Simulation summary

[r²SCAN] GaHf4S8 (gallium hafnium sulfide) (space group F-43m): wavelength at the reflectance minimum = 720 nm, reflectance R(λ_dip) = 5 %
[r²SCAN] ordered YGa1.5Al0.5 (space group Cm): wavelength at the reflectance minimum = 640 nm, reflectance R(λ_dip) = 49 %
[r²SCAN] VMnRuGe (vanadium manganese ruthenium germanide) (space group F-43m): wavelength at the reflectance minimum = 440 nm, reflectance R(λ_dip) = 54 %
[r²SCAN+rVV10] BiHgN (bismuth mercury nitride) (space group C2/m): wavelength at the reflectance minimum = 480 nm, reflectance R(λ_dip) = 39 %
[r²SCAN] La2Pd4Sn3Sb (space group P-4m2): wavelength at the reflectance minimum = 460 nm, reflectance R(λ_dip) = 33 %
[r²SCAN] Y-V-Ru compound YV2Ru2 (space group I4/mmm): wavelength at the reflectance minimum = 630 nm, reflectance R(λ_dip) = 49 %
[r²SCAN] Ba-Mg-Pd-Zn compound BaMgPdZn2 (space group Imm2): wavelength at the reflectance minimum = 410 nm, reflectance R(λ_dip) = 52 %
[r²SCAN] Sr-Pd-Pt-Sn compound Sr2PdPtSn4 (space group Amm2): wavelength at the reflectance minimum = 690 nm, reflectance R(λ_dip) = 44 %
[r²SCAN] ThMgPd2Ge2 (thorium magnesium palladium germanide) (space group P-3m1): wavelength at the reflectance minimum = 660 nm, reflectance R(λ_dip) = 40 %
[r²SCAN] Ni-Au-Sn compound NiAuSn2 (space group P-3m1): wavelength at the reflectance minimum = 520 nm, reflectance R(λ_dip) = 57 %
[r²SCAN] Mg6Rh2Au (space group P-3m1): wavelength at the reflectance minimum = 500 nm, reflectance R(λ_dip) = 52 %
[r²SCAN] Mg-V-Rh compound MgVRh (space group P4/nmm): wavelength at the reflectance minimum = 480 nm, reflectance R(λ_dip) = 55 %
[r²SCAN] Sc-Ni-Ir compound Sc3Ni2Ir (space group P4/mmm): wavelength at the reflectance minimum = 500 nm, reflectance R(λ_dip) = 33 %
[r²SCAN] IrNb3S6 (iridium niobium sulfide) (space group P6322): wavelength at the reflectance minimum = 400 nm, reflectance R(λ_dip) = 35 %
[r²SCAN] Y-Al compound Y3Al4 (space group Immm): wavelength at the reflectance minimum = 390 nm, reflectance R(λ_dip) = 43 %
[r²SCAN] Pd-Pt-Ag-Sn compound PdPtAgSn (space group F-43m): wavelength at the reflectance minimum = 430 nm, reflectance R(λ_dip) = 26 %